Calculated properties

| Crystal | System | Functional | Remark | Result |
|---|---|---|---|---|
| the reaction Al(CH3)2Cl* → Al(CH3)Cl* + CH3* on Al/Ni-terminated NiAl(110) precovered with 8.5 CO per nm² | 0.94 nm² cell | optB88-vdW//rev-vdW-DF2 | the same calculation in rev-vdW-DF2 missed its lab check on clean surfaces' barriers; the barrier may be too high, as the path starts above the reactants' lowest state; any barrier to entering the layer is left out | energy of the transition state relative to the gas-phase reactant -0.04 eV |
| the gas-phase ligand exchange MoHCp(CO)3 + AlCl3 → MoHCl(CO)3 + AlCpCl2 | - | r²SCAN-D4//ωB97X-D3(BJ) | not checked against measurements | transition-state enthalpy at 298 K (relative to the separated reactants, singlet path, step 1 of 2) 62.0 kJ/mol |
| clean Ru(0001) | ordered monolayer of C6H6O (R-OH → RO* + ½ H2, R = phenyl), 4.54 × 10¹⁴ molecules/cm², 2 per cell | r²SCAN+rVV10 on rev-vdW-DF2 geometries | this kind of calculation missed its lab check; such changes were mostly too negative | change in work function on coating -1.29 eV |
| hydroxylated α-Al$_{2}$O$_{3}$(0001) slab bearing 15.3 bridging OH per square nanometer of surface | band of the symmetric C-H stretch of CH3 bonded to Si (3 modes per cell) at the reacting site before the step O-SiMe3* + Al2Me6 → O-Al2Me5* + SiMe4 (earlier: SiMe3(NMe2) binds at O-H and loses NMe2 as HNMe2), supercell cross-section 1.4 nm² | GGA-PBEsol | not checked against measurements; rough, from few k-points | infrared intensity (per cell, summed over both in-plane directions) 25 km/mol |
| vitreous InGaZnO$_{4}$ | reaction Ga-O + H2O → Ga-OH + H-O of one molecule with one Ga-O bond, at one 2.13 Å bond picked for a low transition state, with the attacked Ga bonded to 5 O, and the leaving O to 2 Zn, 1 In and 1 Ga at angles of 93°, 121° and 129° to the bond | PBE0-D3(BJ) on r²SCAN+rVV10 geometries | a learned potential made the glass | theoretical gap of the cell at Γ (before the molecule comes) 3.42 eV |
| Si$_{2}$H$_{6}$ on the (111) face of fluorinated bixbyite In$_{2}$O$_{3}$ with 3.4 bridging F/nm² | molecularly adsorbed at 0.56 per nm² | r²SCAN+rVV10 | not checked against measurements; at best metastable, as a reacted form is lower in r2SCAN+rVV10; a bond of the surface opens | adsorption energy (negative if bound) -0.78 eV |
| hydrogen-terminated 4H-SiC(0001) with one Si-H bond per top-layer Si atom | etch step (*C)Si(OH)3 + H2O(g) → *CH + Si(OH)4(g) (H2O breaking the last Si-C back bond; once the site has reacted with 2 H2O), supercell cross-section 0.98 nm² | rev-vdW-DF2//r²SCAN+rVV10 | r2SCAN+rVV10 missed its lab check on barriers; may include the relief of strain in an etched pit; on the hexagonally stacked one of this polytype's two terraces | reverse barrier (from the adsorbed products) 4.21 eV |
| baddeleyite-type hafnia | tin–yttrium defect pair (Sn$_{\mathrm{Hf}}$–Y$_{\mathrm{Hf}}$), charge 0, spin 1/2, about C1 symmetry, nucleus: Sn with 6 O at 2.00 to 2.13 Å, part of the defect, 2.71 Å from the atom with the most spin | r²SCAN on HSE06 geometries | the isotropic part lacks core polarization | isotropic ¹¹⁹Sn hyperfine coupling a 83.7 MHz; axial ¹¹⁹Sn hyperfine coupling b (A∥ = a + 2b) 4.67 MHz |